First-principles data

Formula; Symmetry; System; Functional; Remark; Result
ScZrIn6; P4/mmm; -; HSE06; doubtful: it includes the strain energy of another functional's geometry; formation enthalpy -0.32 eV/atom
ordered In0.75Al0.25P0.5As0.5; Cmm2; -; r²SCAN; -; "a-axis length 8.318 angstrom; length of lattice vector b 8.347 angstrom; cell parameter along the c axis 5.896 angstrom; ρ_calc 4.732 g/cc; nearest-neighbor distance averaged over all atoms 2.482 angstrom"
Au1 C2 Cs1; P4/mmm; -; SCAN; -; theoretical min. direct gap 2.167 eV
Ag1 Cs1 Mg1 Se2; Cmme; -; r²SCAN+D3(BJ); -; volume 29.5 A^3/atom
Sc2GaCu3O6; C2/m; -; vdW-DF-C09; -; conduction-band effective mass 0.66 m0
Ag2TiSe3; Imm2; -; MS2; -; volume 25.5 A^3/atom
As1 Ba1 Lu1 O6 Sr1; F-43m; -; r²SCAN; -; conduction-band effective mass 0.39 m0
Ga5As4Sb; Imm2; -; PET-OMAD-S (machine-learned potential); without LO-TO splitting; highest optical phonon frequency at Γ 255 cm-1
Al2 Cu1 Ru1; R3m; -; GGA-PBEsol; -; "elastic stiffness c33 289.1 GPa; elastic stiffness c44 61.32 GPa; polarization-averaged intraband plasma energy 5.442 eV; ω_p (basal plane) 4.997 eV; intraband plasma energy for polarisation parallel to the c axis 6.237 eV; bulk resistivity × MFP, directional mean 9.658 10⁻¹⁶ Ω m²"
Al1 In1 N1 Sb1; R3m; -; GGA-PBEsol; -; formation enthalpy -0.04 eV/atom
TiRu3C; Pm-3m; -; HSE06; -; formation enthalpy -0.39 eV/atom
Mg2NiIr; Fm-3m; -; LDA; -; "average DOS within approximately ±0.2 eV of the Fermi level 0.396 states/eV per atom; mean Fermi speed 6.518 10⁵ m/s"
ordered K0.5Na0.5PbBr3; R3; uniaxial strain ε = +1.6% along [1-100]; HSE06; -; theoretical band gap 3.49 eV
Ir1 K1 Te2; P-3m1; -; GGA-PBEsol; without LO-TO splitting; highest optical phonon frequency at Γ 184 cm-1
Ag1 Ca3; P-6m2; -; HSE06; -; "average DOS within approximately ±0.2 eV of the Fermi level 0.725 states/eV per atom; modulus of rigidity (Hill average) 6.87 GPa; aggregate Young's modulus Y (VRH) 18.48 GPa; elastic stiffness c11 25.27 GPa; elastic stiffness c12 18.13 GPa; elastic stiffness c13 12.77 GPa"
Cd1 Pb6 S1 Te6; R3m; (0001)-plane biaxial strain: -1.5%; LDA; -; theoretical band gap 0.33 eV
Mg5 O1 Se4; I-4m2; -; mTASK; -; theoretical band gap 5.40 eV
ordered Mg0.5Zn0.5Se0.25Te0.75; Cm; keeping the Mg2Zn2STe3 lattice; r²SCAN; -; "lowest ω_opt(Γ) (< 0 if imaginary) 40.31 cm-1; mean electronic dielectric constant ε_∞ 6.047; n_∞ (orientational average) 2.459"
BeZnS2; P3m1; -2% uniaxial strain along [1-100]; rSCAN; -; theoretical band gap 3.37 eV
monoclinic hafnium oxide; -; (010)-plane biaxial strain: -2%; r²SCAN; -; "longest Hf–X distance (X = first-shell neighbor) 2.207 angstrom; (010) out-of-plane strain 1.489 %"
HfRuTe; F-43m; -; PET-MAD-S 1.6 (machine-learned potential); -; volume 20.5 A^3/atom
Al1 Ga1 O3; R32; -; RPA@r²SCAN; -; formation enthalpy -2.75 eV/atom
Be2 Mg1 S2 Se1; Cc; uniaxial strain ε = +1.2% along [001]; SG4; -; lowest ω_opt(Γ) (< 0 if imaginary) 85.24 cm-1
Ga1 Ir1 V1; I4mm; -; r²SCAN; -; "phonon contribution to the basal-plane electrical resistivity at 300 K 49.93 uOhm cm; e-ph resistivity at 300 K (I ∥ c) 26.77 uOhm cm; electron-phonon coupling constant λ 0.674; electronic mean free path ℓ at 300 K 4.193 nm"